DFT results

Au3CuNi2Pt6Co4 [P1]
functional: r²SCAN
net spin moment: 0.7 μ_B/atom

Ir3Co [Imm2], (100) surface, 5.4 Å film
functional: r²SCAN
net spin moment: 1.0 μ_B/atom

Ti2GaN (titanium gallium nitride), film, in (11-20) orientation,, approximately 9 Å thick, indexed in the ordered unit cell, with Zr on the outermost Ti sites
functional: HSE
net spin moment: 0.1 μ_B/atom

FePdSb4 (iron palladium antimonide) [P2_1/c], (001) surface plane, film thickness 6.4 Å
functional: optB88-vdW
net spin moment: 0.2 μ_B/atom

MnIr4 [I4/m], (001) surface, 3.8 Å film
functional: r²SCAN
remark: not the ground state; doubtful
net spin moment: 0.5 μ_B/atom

Np4SO3 [Pm-3m]
functional: r²SCAN
net spin moment: 2.2 μ_B/atom

CaCrO3 [Pnma]
functional: vdW-DF-C09
remark: not the ground state
net spin moment: 0.4 μ_B/atom

CmAs, (001) film, about 12 Å thick, with Er for the outermost Cm
functional: PBEsol+U
net spin moment: 2.4 μ_B/atom

Mn2Co3Al intermetallic [Cmmm]
functional: r2SCAN+rVV10
net spin moment: 1.3 μ_B/atom

cobalt metal (Co) [Fm-3m]
functional: TM
net spin moment: 1.7 μ_B/atom
measured: saturation moment per atom 1.7 μB (fcc, bulk phase value)

EuZn2Sn2 intermetallic [P4/nmm], (100) surface plane, film thickness 4.5 Å
functional: HISS
net spin moment: 1.4 μ_B/atom

Mn2Ga2Se5 [P-3m1]
functional: r²SCAN
remark: not the ground state
net spin moment: 1.1 μ_B/atom

Mn3Ga2Al [Cmmm]
functional: WC
net spin moment: 1.2 μ_B/atom

MnCu2Zn6 intermetallic [C2/m], (001) surface plane, film thickness 11.3 Å
functional: r2SCAN+rVV10
remark: not the ground state
net spin moment: 0.4 μ_B/atom

Sr2Mn2SnO8 [C2/m]
functional: r2SCAN+rVV10
net spin moment: 0.5 μ_B/atom

molybdenum(IV) oxide (MoO2) [Fm-3m], (311) surface plane, film thickness 8.9 Å
functional: GGA-PBEsol
net spin moment: 0.7 μ_B/atom

ScCr6Ge6 [P6/mmm], (10-11) surface, 7.6 Å film
functional: GGA-PBEsol
remark: doubtful: the cells may be in different spin or electronic states, so their differences needn't come from the stated change
net spin moment: 0.2 μ_B/atom

Mg2VI6 (magnesium vanadium iodide) [C2/m]
functional: r2SCAN+SOC
net spin moment: 0.3 μ_B/atom

GdPdSn intermetallic [P-62m]
functional: GGA-PBEsol
net spin moment: 2.4 μ_B/atom

Zr3VSe8 [R-3m]
functional: rVV10
net spin moment: 0.1 μ_B/atom

USbTe(100) [P4/nmm], film thickness 8.5 Å
functional: GGA-PBEsol
net spin moment: 0.8 μ_B/atom

Co4Ni [I4/m], (110) surface, 3.9 Å film
functional: vdW-DF-C09
net spin moment: 1.6 μ_B/atom

MnTeMoO6 [P2_12_12], two-dimensional structure, 1L
functional: HSE
remark: not the ground state
net spin moment: 0.6 μ_B/atom

V2MnPd8 intermetallic [C2/m]
functional: r²SCAN
net spin moment: 0.7 μ_B/atom

MnCuGa intermetallic [P-62m], (10-10) surface plane, film thickness 8.1 Å
functional: vdW-DF-cx
net spin moment: 1.2 μ_B/atom

Fe3Ir intermetallic [R-3m], (0001) surface plane, film thickness 5.1 Å
functional: HSE
net spin moment: 2.5 μ_B/atom

Y2Co3Ge [P63/mmc], (10-10) surface, 4.5 Å film
functional: r²SCAN
net spin moment: 0.6 μ_B/atom

Ti3Cu2In3 intermetallic [P-62m]
functional: HSE
net spin moment: 0.1 μ_B/atom

FeNiSe4 [P21/c], (001) surface, 11.5 Å film
functional: r²SCAN
remark: doubtful
net spin moment: 0.2 μ_B/atom

Mn2TiSe4 [Cm]
functional: HISS
net spin moment: 1.4 μ_B/atom

TaVMo intermetallic, film, in (100) orientation,, approximately 8 Å thick, indexed in the ordered unit cell, with Cr on the outermost V sites
functional: r²SCAN
remark: doubtful
net spin moment: 0.4 μ_B/atom

GdScSi (gadolinium scandium silicide) [I4/mmm], (100) surface plane, film thickness 8.3 Å
functional: r²SCAN
net spin moment: 2.7 μ_B/atom